Simulation summary

compound	symmetry	system	functional	longest distance from Zn to its first shell of neighbours [Å]	change in volume [%]
MgZn3O4	Cm	at 5 GPa	PBEsol	1.972	-3.291